DFT (PBEsol) run on cubic lanthanum aluminate, (001)-plane biaxial strain: -1.5% finished: crystal density = 6.750 g/cm³, ⟨d_NN⟩ = 2.021 Å, shortest O nearest-neighbour distance = 1.857 Å, d_max from O to its first coordination shell = 1.907 Å, strain perpendicular to the (001) plane = 1.129 % [measured: unstrained LaAlO3 (pseudocubic perovskite, R-3c): density = 6.51 g/cm³ (single crystal, 298 K)]
DFT (PBE) run on Mo3Co (space group P4/mmm) finished: crystal density = 9.840 g/cm³, ⟨d_NN⟩ = 2.670 Å, cell parameter a = 4.288 Å, lattice constant c = 3.182 Å, average of the 8 shortest interatomic distances from the Mo site = 2.670 Å
DFT (PBE) run on zinc-blende InP (space group F-43m), -2% biaxial strain in the (001) plane finished: crystal density = 4.654 g/cm³, ⟨d_NN⟩ = 2.567 Å, shortest P nearest-neighbour distance = 2.567 Å, d_max from P to its first coordination shell = 2.567 Å, strain perpendicular to the (001) plane = 2.080 % [measured: unstrained InP (zincblende, F-43m): density = 4810 kg/m³ (298 K)]
DFT (PBEsol) run on In2YAlN4 (space group Pm, monoclinic) finished: crystal density = 5.683 g/cm³, ⟨d_NN⟩ = 2.036 Å, cell parameter a = 5.944 Å, cell length b = 3.454 Å, lattice constant c = 6.078 Å, β (conventional cell) = 109.9 degrees
PBE+D3(BJ) run on Nb2S3Se (space group Pm) finished: crystal density = 5.221 g/cm³, ⟨d_NN⟩ = 2.480 Å, cell parameter a = 5.772 Å, cell length b = 3.330 Å, lattice constant c = 6.266 Å, β (conventional cell) = 107.6 degrees
DFT (PBE) run on EuSrHfSnO6 (space group F-43m, cubic) finished: crystal density = 7.513 g/cm³, ⟨d_NN⟩ = 2.231 Å, cell parameter a = 8.240 Å, average of the 6 shortest interatomic distances from the Sn site = 2.060 Å
r2SCAN meta-GGA run on Ag3In3PbSb (space group Pm, monoclinic) finished: crystal density = 8.422 g/cm³, ⟨d_NN⟩ = 2.831 Å, cell parameter a = 5.593 Å, cell length b = 4.568 Å, lattice constant c = 7.694 Å, β (conventional cell) = 90.13 degrees
DFT (PBEsol) run on γ-cobalt orthosilicate, (110)-plane biaxial strain: +2.4% finished: crystal density = 5.193 g/cm³, ⟨d_NN⟩ = 1.781 Å, shortest Co nearest-neighbour distance = 2.062 Å, d_max from Co to its first coordination shell = 2.130 Å, strain perpendicular to the (110) plane = -2.257 % [measured: unstrained Co2SiO4 (γ (spinel), Fd-3m): density = 5.173 g/cm³ (296 K, X-ray diffraction)]
r2SCAN meta-GGA run on SrLi2Ga (space group R-3m, rhombohedral) finished: crystal density = 2.919 g/cm³, ⟨d_NN⟩ = 2.826 Å, cell parameter a = 4.585 Å, lattice constant c = 16.05 Å, average of the 6 shortest interatomic distances from the Li site = 2.775 Å
DFT-LDA run on Ca2AuAg (space group Fm-3m, cubic) finished: crystal density = 7.222 g/cm³, ⟨d_NN⟩ = 3.063 Å, cell parameter a = 7.075 Å, average of the 8 shortest interatomic distances from the Ca site = 3.063 Å
r2SCAN meta-GGA run on TaNbS5 (space group P2/m, monoclinic) finished: crystal density = 4.081 g/cm³, ⟨d_NN⟩ = 2.333 Å, cell parameter a = 4.963 Å, cell length b = 9.435 Å, lattice constant c = 7.939 Å, β (conventional cell) = 108.1 degrees
r2SCAN+D3(BJ) run on Al2NP (space group P3m1, trigonal) finished: crystal density = 3.001 g/cm³, ⟨d_NN⟩ = 2.105 Å, cell parameter a = 3.326 Å, lattice constant c = 17.15 Å, mean radius of the first coordination shell around the aluminum site = 2.134 Å
DFT (PBE) run on NaAuSe (space group Cmme, orthorhombic) finished: crystal density = 4.953 g/cm³, ⟨d_NN⟩ = 2.542 Å, cell parameter a = 8.018 Å, cell length b = 10.14 Å, lattice constant c = 4.931 Å, average of the 4 shortest interatomic distances from the Na site = 3.383 Å
r2SCAN meta-GGA run on Ti6C5N (space group P-3m1) finished: crystal density = 4.969 g/cm³, ⟨d_NN⟩ = 2.143 Å, cell parameter a = 3.055 Å, lattice constant c = 14.94 Å, average of the 6 shortest interatomic distances from the Ti site = 2.159 Å
r2SCAN meta-GGA run on TaVO5 (space group Pm), at 6 GPa finished: crystal density = 6.332 g/cm³, ⟨d_NN⟩ = 1.814 Å, average of the 6 shortest interatomic distances from the V site = 1.874 Å
DFT (PBE) run on Ga2InN3 (space group P-3m1, trigonal) finished: crystal density = 7.561 g/cm³, ⟨d_NN⟩ = 2.187 Å, cell parameter a = 3.125 Å, lattice constant c = 7.692 Å, average of the 6 shortest interatomic distances from the Ga site = 2.169 Å